| Formula | System | Method | Remark | Result |
|---|---|---|---|---|
| Ge_2O≡Ge• dangling bond with added SH, near the HfO<sub>2</sub>/Ge(001) interface | 0.3 Å into the Ge from interface 2, the lower (001) face of Ge against HfO2 | HSE06 | one site in one model; one charge is only metastable; a lower structure may be missing; the passivant also bonds to other atoms; this method missed its lab check | transition level above valence band of Ge (+2/+1) 0.72 eV |
| Si<sub>36</sub>F<sub>8</sub>O<sub>68</sub> model of FSG (SiOF) containing 7 atom % F | reaction Si-O + HBr → Si-Br + H-O of one molecule with one Si-O bond, at one 1.63 Å bond picked for a low product, with the attacked Si bonded to 4 O, and the leaving O to 2 Si at an angle of 128° to the bond | PBE0-D3(BJ) on r2SCAN+rVV10 geometries | the glass is a bond-switching model | calculated gap of the cell at Γ (before the molecule comes) 8.41 eV; calculated gap of the cell at Γ (with the molecule beside it, before it reacts) 7.11 eV; calculated gap of the cell at Γ (in the product) 7.58 eV |